Computed values

According to HSE06 (partly with r2SCAN force constants) + T-matrix and Boltzmann transport, Ni incorporated on the C sublattice (NiC) in β-silicon carbide (1E20 defects/cm3 of charge +2, Ni shifted off its lattice site (interstitial-like, adjacent vacancy), phonon scattering by carriers not included) (remark: the same calculation in r2SCAN missed its lab check on dopants that give free carriers; the defect's scattering is probably a little low; may not be converged in the phonon mesh; from a small supercell, whose images affect the defect strongly) has a lattice thermal conductivity at 300 K with a boundary scattering length of 20 nm of 27.2 W/(m·K), a lattice thermal conductivity at 300 K with a boundary scattering length of 100 nm of 51.9 W/(m·K) and a lattice thermal conductivity at 300 K with a boundary scattering length of 1000 nm of 77.4 W/(m·K).